First-principles data

Task: estimate the DFT (r2SCAN) result for RbAl6Si2F27 (space group P63/mmc).
Answer: Wulff shape elongation 1, flatness of the Wulff polyhedron 3.2, largest {hkl} Wulff area fraction 62 %, weighted surface energy γ̄ (Wulff shape) 0.35 J/m², formation energy of a 5 nm nanoparticle -3.626 eV per atom and Wadell sphericity of the Wulff polyhedron 0.74

Task: estimate the DFT (r2SCAN) result for Ba$_{2}$YC$_{2}$O$_{6}$F$_{3}$ (space group Pbcn, No. 60).
Answer: Wulff shape elongation 1.2, flatness of the Wulff polyhedron 1, largest {hkl} Wulff area fraction 35 %, weighted surface energy γ̄ (Wulff shape) 0.60 J/m², formation energy of a 5 nm nanoparticle -2.981 eV per atom and Wadell sphericity of the Wulff polyhedron 0.93